Computed values

diamond cubic Si (space group Fd-3m), Ni on Si's site, charge -2, spin 1, about C3v symmetry, nucleus: Ni with 4 Si at 2.25 to 2.26 Å, part of the defect and with the most spin
functional: HSE06
remark: not checked against measurements
nuclear quadrupole coupling constant e²qQ/h of ⁶¹Ni: -37.6 MHz
EFG asymmetry parameter η: 0.00

monoclinic HfO₂, Ni atom occupying a Hf lattice site, charge +2, spin 1, about C1 symmetry, nucleus: Ni with 6 O at 1.84 to 2.01 Å, part of the defect, 1.94 Å from the atom with the most spin
functional: r²SCAN on HSE06 geometries
remark: not checked against measurements; a lower, rearranged state exists
nuclear quadrupole coupling constant e²qQ/h of ⁶¹Ni: 9.31 MHz